{"formula": "Sr2PbO4-type cadmium orthostannate", "case": "point defect Ca(Sn), 1 in 4", "xc": "r²SCAN+D3(BJ)", "total spin magnetic moment of the cell [Bohr magnetons]": 2, "largest single-site spin moment (m_max) [Bohr magnetons]": 0.244}
{"formula": "WC-type ruthenium monoboride", "case": "point defect W(Ru), 1 in 18", "xc": "r²SCAN", "substitution energy [eV]": 1.11}
{"formula": "Th2PAsO", "sg": "P2/m, monoclinic", "xc": "GGA-PBEsol", "modulus of rigidity (Hill average) [GPa]": 22.35, "modulus of elasticity (Hill average) [GPa]": 62.11, "highest Gamma-point phonon wavenumber of the calculated cell [cm-1]": 394.3, "ν_VRH": 0.390, "speed of sound (longitudinal, polycrystalline) [km/s]": 3.786, "isotropic aggregate VS [km/s]": 1.610}
{"formula": "Ga8TeSe5S2", "sg": "P3m1, trigonal", "xc": "HSE06+D3(BJ)", "theoretical largest spacing between adjacent energy levels near the Fermi level [eV]": 1.268, "theoretical energy gap between occupied and unoccupied states [eV]": 1.268}
{"formula": "Na2CdSnCl6", "sg": "R3, rhombohedral", "case": "point defect Se(Cl) (site 1 of 2), 1 in 24", "xc": "r²SCAN+D3(BJ)-ATM", "total spin magnetic moment of the cell [Bohr magnetons]": 1, "largest single-site spin moment (m_max) [Bohr magnetons]": 0.263}
{"formula": "LaO2", "sg": "Immm, orthorhombic", "case": "point defect Gd(La), 1 in 10", "xc": "DD-RSH-CAM", "theoretical largest spacing between adjacent energy levels near the Fermi level [eV]": 6.135, "theoretical energy gap between occupied and unoccupied states [eV]": 6.135, "total spin magnetic moment of the cell [Bohr magnetons]": 7, "largest single-site spin moment (m_max) [Bohr magnetons]": 6.984}
{"formula": "TiTaPt2Al4", "sg": "Pmm2, orthorhombic", "case": "point defect Ta(Al) (q = 0) (site 2 of 4), 32-atom cell, from the pure elements", "xc": "r²SCAN", "defect formation energy [eV]": 0.11}
{"formula": "ordered Hg0.5Zn0.5Te", "sg": "P63mc, hexagonal", "case": "point defect Ga(Zn), 1 in 8", "xc": "LDA", "remark": "doubtful: it includes the strain energy of another functional's geometry", "substitution energy [eV]": 0.81}